Simulation summary

Ga4P2SbAs (Cm), 1 + 1 superlattice / HSE06@PBE / computed energy gap 0.80 eV
HfSTe, freestanding sheet, 2L, parallel, top-layer Te over bottom-layer Hf / MS2 / computed energy gap 0.00 eV
Li2BrCl (R-3m), 1 + 1 superlattice / PBE / computed energy gap 5.00 eV
SiGeO4 (Pmma), 2 + 2 superlattice / HSE06 / computed energy gap 6.22 eV
ScAg2Al (Fm-3m, No. 225) / PBEsol / computed energy gap 0.00 eV
YLuO3 (P-3m1, No. 164), 4:4 superlattice / RPBE / computed energy gap 4.28 eV
Ti4Al2BiSb (Pmmm, No. 47), 1:1 superlattice / PBEsol / computed energy gap 0.00 eV
B1 LiBr / GW (G₀W₀@PBE) / computed energy gap 7.13 eV; vs expt.: band gap 7.9 eV
ZrNBr, freestanding sheet, two monolayers stacked with a 180° twist, bromine above nitrogen / HSE06 / computed energy gap 2.53 eV
ordered WGe0.25Si1.75 (Imm2, No. 44) / PBE / computed energy gap 0.00 eV
rutile TiO2 / HSE06 / computed energy gap 3.32 eV; vs expt.: band gap 3.0 eV (rutile, direct)
MnBi2Te4, freestanding sheet, parallel-stacked bilayer with Te directly above non-interfacial Te / PBE+rVV10L+U / computed energy gap 0.62 eV
Zr2TaTiSi4 (Pm, No. 6), 1:1 superlattice / vdW-DF-cx / computed energy gap 0.00 eV
BaSrZr2O6 (Pmma), 2 + 2 superlattice / PBE / computed energy gap 3.23 eV
CaBrCl (P2/m, No. 10), 1:1 superlattice / PBE0@PBE / computed energy gap 7.16 eV
AlInGa4P6 (P3m1), 1 + 1 superlattice / PW91 / computed energy gap 0.99 eV